Calculated properties

## aqueous cleavage of the Si-O bond in SiF3-OH by H2O with help from H3PO4, 3 additional explicit water molecules, 1 M etchant, associative mechanism
LC-ωPBE-D3(BJ)/SMD//B3LYP-D4 results
remark: this method missed its lab check; in ωB97M-V/SMD it lies below a neighboring minimum, so is no barrier from that side; a structure keeps a stray imaginary mode
G(TS3, H transfer) − G(isolated reactants) at 25 °C: 9.1 kJ mol⁻¹

## monoclinic hafnium oxide, Hf-site Y paired with Cu in an interstitial position, charge -2, atom: O with 1 Cu at 2.00 Å, 2 Hf at 2.07 to 2.12 Å and 1 Y at 2.31 Å, 2.0 Å from the defect
r²SCAN ΔSCF results
remark: such values missed their lab check
ΔEB(O 1s) relative to the same site in the perfect lattice: -0.85 eV
O 1s core-level binding energy shift relative to the average over O sites in the perfect crystal: -1.10 eV
O 1s initial-state CLS vs. the equivalent site in defect-free bulk: -0.41 eV
screening contribution to the O 1s binding-energy shift with respect to the corresponding site in the pristine crystal: -0.44 eV

## hexagonal La2O3 (space group P-3m1), Al on La's site next to Sr on La's site, charge 0, spin 1/2, about C1 symmetry, nucleus: La with 7 O at 2.35 to 2.76 Å, 2.75 Å from the atom with the most spin
HSE results
remark: a lower, rearranged state exists; the isotropic part lacks core polarization
¹³⁹La isotropic hyperfine coupling constant: -18.7 MHz
anisotropic HF constant b of ¹³⁹La (defined by A∥ = a + 2b): 0.45 MHz

## MgZnO2 (Pmc2₁) with Ga replacing 3.12% of the Mg atoms, a dopant density of 6.6×10²⁰ cm⁻³, long-range-ordered alloy, regularly spaced neutral dopants, constrained to the pristine r2SCAN cell, no SO coupling
LAK on r²SCAN geometries results
remark: not checked against measurements
Fermi level relative to the conduction band minimum in the rigid-band model of the undoped host with the same number of electrons: 0.740 eV
electronic density of states at EF from the undoped band structure, rigidly filled with the same number of conduction electrons: 1.6e+21 per eV per cm³

## Al-terminated Ni2Al3(10-11) slab carrying adsorbed Ni(CH3N(CH2)CH2CH2N(CH3)CH3)
rev-vdW-DF2 results
remark: this method missed its lab check
energy of formation from Ni(s), CH4(g), NH3(g) and H2(g): 3.95 eV

## (101) surface of α-cristobalite SiO2 with a single-silanol density of 4.9 nm⁻², N atom (in C4H12NO3Si; bonded to 2 C and Si; accepting an H bond from O) of the adsorbed product of the step O-SiMe2(NMe2)* + O3 → O-SiMe(NMe2)(OOOMe)* (earlier: SiMe2(NMe2)2 binds at O-H and loses NMe2 as HNMe2), at a coverage of 0.61/nm²
PBEsol ΔSCF on r²SCAN+rVV10 geometries results
remark: not checked against measurements; the product may have lower forms
ΔBE(N 1s) relative to N bonded to 2 C and 1 Si in Me2Si(NMe2)2(g): 0.84 eV

## amorphous Ga-Zn oxide (Ga:Zn = 5:1), Ga atom (bonded to 4 O; 3.69 Å from the defect) at interstitial H (charge +1; as a hydroxyl; nearest metals Ga at 2.4 Å, Zn at 2.5 Å, Zn at 2.5 Å, Ga at 2.6 Å and Ga at 2.8 Å)
r²SCAN results
remark: such values missed their lab check; a learned potential made the glass; the sign means little, as η is near 1
C_Q(⁷¹Ga): 12.7 MHz
EFG tensor asymmetry: 0.96

## intermediate of the gas-phase protolysis Rh(hfac)(CO)2 + (CH3)2NNH2 → Rh(CH3N(CH3)NH)(CO)2 + Hhfac, singlet, whose only reacting bonds are the old H-N and the new Rh-N; Hhfac: hexafluoroacetylacetone (enol), hfac: hexafluoroacetylacetonate
ωB97X-D3(BJ) results
ΔS(298 K, 1 bar) relative to separated reactants: -162.0 J/(mol K)
overall charge on the first reactant's atoms by Hirshfeld (stockholder) partitioning: -0.43 e

## reaction Si3H8* → SiH3SiH2* + SiH3* on Si-terminated MnP-type RhSi(011) (axes b < a < c) precovered with 4.4 PF3 per nm², A = 1.58 nm²
rev-vdW-DF2 results
remark: this method missed its lab check on clean surfaces' barriers; it may split as it lands; only an estimate, as no saddle converged
energy barrier for the surface reaction from the adsorbed initial state: 0.65 eV

## 4H-SiC (space group P63mc), Be on Si's site next to Sc on Si's site, in its lowest form at each charge
DD-r²SCAN results
remark: not checked against measurements
algebraically smallest eigenvalue of Pij, the elastic dipole tensor, in the 0 charge state (positive if the crystal expands): -2.7 eV
median of the three elastic dipole tensor eigenvalues for the defect with charge 0 (positive when the crystal tends to expand): 11.9 eV
largest principal value of the elastic dipole tensor in charge state 0 (positive for lattice expansion): 21.4 eV

## GaP:Si (F-43m, N_Si = 3.9×10²⁰ cm⁻³, 1.56% of P sites), periodic neutral impurities, r2SCAN lattice of the undoped host, spin-orbit coupling neglected
TASK on r²SCAN geometries results
remark: not checked against measurements
valence-band shift ΔEv relative to the undoped crystal, aligned at the host cores: 0.127 eV
VBM spectral weight: 85 %
Si contribution to the valence band maximum: 5.1 %
CBM shift upon doping, with host-core alignment: 0.021 eV
spectral weight PKm(k) of the conduction band edge state: 99 %
Si contribution to the conduction band minimum: 0.3 %

## gas-phase reaction Ag(hfac)(PH3) → Ag(hfac) + PH3, hfac: hexafluoroacetylacetonato
a collision-limit estimate on ωB97M-V//PBE0-D3(BJ) results
remark: not checked against measurements
upper bound on log10(k∞/s⁻¹) at 200 °C: 4.8
upper bound on log10(k∞/s⁻¹) at 300 °C: 7.0
upper bound on log10(k∞/s⁻¹) at 400 °C: 8.5